* MgTl2Cl4 (C2/m): r2SCAN hole mass (harmonic mean over directions) 1.024 m_e
* LiNbO3-type ZnGeO3: HSE06 hole mass (harmonic mean over directions) 2.761 m_e
* ordered Sr3.5Ca0.5NiS6 (R32): optPBE-vdW hole mass (harmonic mean over directions) 0.723 m_e
* CsRbPdH2 (Cmcm): PBEsol (remark: doubtful) hole mass (harmonic mean over directions) 3.199 m_e